Computed values

We ran DFT-r2SCAN on rhombohedral ordered Sc0.75Al0.25N in R-3m (-1% isotropic strain within the (0001) plane) and found that its calculated smallest direct gap is 1.830 eV.

When tetragonal ordered Ta0.5Nb1.5WZn in I4mm is calculated with PET-OMat-S (machine-learned potential), the bulk modulus is 176 GPa.

We ran DFT-PBEsol on monoclinic Ba2CaSnS4 in P2/m (remark: doubtful) and found that its hole mass (harmonic mean over directions) is 0.534 m_e.

We ran DFT-r2SCAN on tetragonal Ca3Ga2O6 in I4/mmm (at 3 GPa) and found that its lowest optical phonon at the zone centre (negative if imaginary) is 95.59 cm⁻¹, its mean electronic relative permittivity is 3.710, its long-wavelength refractive index (mean over directions) is 1.926 and its birefringence (extraordinary less ordinary index) is -0.041.

When cubic Fe7Pt in Im-3m is calculated with DFT-r2SCAN, the density is 9.861 g/cm³, the mean distance to the nearest neighbour is 2.521 Å, the lattice constant a is 5.822 Å and the mean distance from the Pt site to its 8 nearest neighbours is 2.521 Å.

When tetragonal Sn8PbSi in I-4 is calculated with DFT-HSE06, the volume is 34 Å³ per atom.

We ran DFT-PBEsol on orthorhombic ordered Mg0.5Cd0.5S0.5Se0.5 in Pmm2 (at 1 GPa) (remark: without LO-TO splitting) and found that its highest zone-center phonon frequency is 346 cm⁻¹.

We ran DFT-r2SCAN on rhombohedral RhIr2Al4 in R-3m (in the RhCo2Al4 lattice) and found that its resistivity at 300 K is 10 μΩ cm.

When CaP2O6 (amorphous) is measured, the formation enthalpy is -587 kcal/mol (298 K). We ran DFT-r2SCAN on monoclinic CaP2O6 in C2/m and found that its formation energy is -2.5 eV per atom.

When trigonal Be2PbZnTe4 in P3m1 is calculated with MGGAC, the mean electron effective mass is 0.73 electron masses.

When rhombohedral ordered Ga0.5Al0.5As0.25Sb0.75 in R3m is calculated with MS-B86bl, the volume is 28 Å³ per atom.

When VRuCuAu in Pmmm is calculated with DFT-PBEsol, the volume is 14 Å³ per atom.